* process e⁻ + Ir(CO)<sub>3</sub>(NO) → Ir(CO)<sub>3</sub> + NO⁻ (dissociative attachment, gas phase): B2GP-PLYP-D3(BJ)//ωB97X-D3(BJ) (remark: not checked against measurements) thermochemical reaction threshold ΔE(0 K) 2.45 eV
* the gas-phase ion-pair formation e⁻ + SnH2Cl → SnH2⁺ (as loosely held pieces) + Cl⁻ + e⁻: ωB97M-V//ωB97X-D3(BJ) (remark: not checked against measurements) thermochemical reaction threshold ΔE(0 K) 6.98 eV
* gas-phase ion-pair formation e⁻ + Mo(EtCp)H2 → MoH2⁺ (rearranged) + EtCp⁻ + e⁻: r²SCAN-D4//ωB97X-D3(BJ) (remark: not checked against measurements) thermochemical reaction threshold ΔE(0 K) 8.96 eV
* gas-phase dissociative ionization e⁻ + AlH2(NHMe) → AlH(NHMe) + H⁺ + 2 e⁻: CCSD(T)//ωB97X-D3(BJ) (remark: not checked against measurements) thermochemical reaction threshold ΔE(0 K) 17.25 eV